Calculated properties

Task: estimate the vdW-DF2 result for CaLaGa4 (space group Imm2).
Answer: N(E) within ~0.2 eV of E_F 0.527 states/eV per atom

Task: estimate the DFT-PBEsol result for ZrTa2TiB4 (space group Pmm2).
Answer: N(E) within ~0.2 eV of E_F 0.380 states/eV per atom, G_Hill 192.4 GPa, modulus of elasticity (Hill average) 457.7 GPa, Poisson's ratio ν_H in the Hill approximation 0.190, aggregate compressional wave velocity V_P 7.128 km/s and polycrystalline transverse sound velocity 4.412 km/s

Q: What does DFT-PBEsol give for Ga5N2PAs2 (space group R3m)?
A: The N(E) within ~0.2 eV of E_F is 0.060 states/eV per atom.

Q: What does SOGGA give for In3B2NAs4 (space group R3m)?
A: The N(E) within ~0.2 eV of E_F is 0.246 states/eV per atom.